Computed values

When YCl (R-3m) is calculated with r2SCAN+rVV10 (remark: the magnetic order is undecided), the largest local moment is 0.27 μB, the magnetisation μ_0M is 0.18 T, the unsigned degree of spin polarisation at E_F is 80 % and the energy by which FM order is favored over the best competing order is 1 meV per magnetic atom.
We ran r2SCAN meta-GGA on Co3Zn2O8 (C2/m) (remark: the magnetic order is undecided) and found that its largest local moment is 0.71 μB, its magnetisation μ_0M is 0.28 T, its unsigned degree of spin polarisation at E_F is 100 % and its energy by which FM order is favored over the best competing order is 5 meV per magnetic atom.
When FeNi8Tl7Na8F48 (P312) is calculated with HSE06 hybrid DFT (remark: the magnetic order is undecided), the largest local moment is 4.14 μB, the magnetisation μ_0M is 0.03 T and the energy by which FM order is favored over the best competing order is 0.0 meV per magnetic atom.
We ran r2SCAN meta-GGA on GaY2Ge (P21/m) (remark: the magnetic order is undecided) and found that its largest local moment is 0.08 μB, its magnetisation μ_0M is 0.06 T, its unsigned degree of spin polarisation at E_F is 16 % and its energy by which FM order is favored over the best competing order is 2 meV per magnetic atom.
We ran r2SCAN+rVV10 on GaNi3Ta2 (P63/mmc) and found that its largest local moment is 0.45 μB, its magnetisation μ_0M is 0.36 T, its unsigned degree of spin polarisation at E_F is 56 % and its energy by which FM order is favored over the best competing order is 10 meV per magnetic atom.
When Mn23GeF48 (P1) is calculated with r2SCAN+U, the largest local moment is 4.26 μB, the magnetisation μ_0M is 0.06 T and the energy by which FM order is favored over the best competing order is -17 meV per magnetic atom.
When Sr4BiO7 (P21) is calculated with r2SCAN+rVV10 (remark: the magnetic order is undecided), the largest local moment is 0.79 μB, the magnetisation μ_0M is 0.06 T and the energy by which FM order is favored over the best competing order is 0.0 meV per magnetic atom.
We ran HSE06 hybrid DFT on Nb2Sr3O7 (I4/mmm) and found that its largest local moment is 0.08 μB and its magnetisation μ_0M is 0.03 T.